Simulation summary

When a bilayer of GaSe-type Ga2SSe (S-Ga-Ga-Se from the bottom) sliding from AbbA BccB to AbbA CaaC stacking (site letters run upward through the stack, cations lowercase and anions uppercase) is calculated with r²SCAN+rVV10 (remark: not checked against measurements), the magnitude of the electrostatic potential step across a lone GaSe-type Ga2SSe layer on this lattice is 0.216 V, the change in the electrostatic potential step (vacuum above minus below) is 23.2 mV, the switchable 2D polarization (half the magnitude of the change in the vertical dipole per area) is 0.103 pC/m, the interlayer binding energy (in AbbA BccB stacking) is 15.10 meV/Å², the sliding barrier (out of AbbA BccB stacking) is 14.33 meV per unit cell and the sliding barrier per area (out of AbbA BccB stacking) is 1.232 meV/Å².